DFT results

Q: What does r²SCAN+rVV10 give for the etch step F2(g) → F (on a further Si and a further Si) + F (on a further Si), with the surface's Si-Si parted (the first reaction of F2 near the Si-O back bond of (*O)2(*SiF)SiF; O inserted in two of its back bonds) on Si(100)-(2×1), with one F on each dimer atom (1.18 nm² cell) (remark: the saddle may be that of another motion)?
A: The Δμz per cell (TS − initial surface, z pointing out of the surface) is 0.04 e Å and the Hirshfeld charge of the reacting Si in the TS is 0.46 e.

Q: What does r²SCAN+rVV10 give for the etch step (*N)3SiF + HF(g) → (*N)2SiF2 + *NH (HF breaking the Si-N back bond) on amorphous Si₃N₄ functionalized with NH₂ (4.3/nm²) and NH (4.3/nm²) (cleavage of the 1.75 Å bond of the Si initially coordinated by F at 1.61 Å and N at 1.74, 1.74 and 1.75 Å, cell area 1.16 nm²) (remark: its edge-sharing tetrahedra may be unusually reactive; one patch of a glass that a learned potential made; one site of one small amorphous model; the surface is metastable, as it has a lower form)?
A: The dipole change Δμ per cell along the outward surface normal (adsorbed-product state minus starting surface) is -0.19 e Å.

Q: What does r²SCAN+rVV10 give for the etch step (*O)2SiF(OH) + HF(g) + NH3(g) → (*O)2SiF2 + H2O(g) + NH3(g) (HF replacing OH, with NH3 as the proton's relay) on (0001) face of alpha-quartz SiO₂ bearing 9.7 geminal silanols per square nanometer (periodic slab with a lateral area of 1.44 nm²)?
A: The Δμ per cell along the outward normal (final minus initial surface, any gaseous product removed) is -0.01 e Å.

Task: estimate the r²SCAN+rVV10 result for the etch step (*Ge)3GeH + H2O(g) + H2O(g) → (*Ge)3Ge(OH) + H2(g) + H2O(g) (H2O replacing H, with a second H2O as the proton's relay) on (111)-oriented germanium in which every top surface atom carries one H atom (periodic slab with a lateral area of 1.25 nm²).
Answer: Δμz per cell (TS − initial surface, z pointing out of the surface) 0.06 e Å, Hirshfeld charge of the reacting Ge in the TS 0.16 e and Δμ per cell along the outward normal (final minus initial surface, any gaseous product removed) -0.05 e Å

Task: estimate the r²SCAN+rVV10 result for the etch step (*Ge)(*GeH)(*Si)SiH + H2O2(g) → (*Ge)(*GeH)SiH(OH) + *Si(OH) (H2O2 breaking the Si-Si back bond) on Si₀.₅Ge₀.₅(100)-(2×1):H (one H per dimer atom) (initial d(Si–H) = 1.49 Å, d(Si–Si) = 2.36 Å, d(Si–Ge) = 2.40 and 2.45 Å at the reacting Si, 2.36 Å bond cleaved, 1.22 nm² supercell) (remark: one random arrangement of the alloy).
Answer: Δμ per cell along the outward normal (final minus initial surface, any gaseous product removed) 0.16 e Å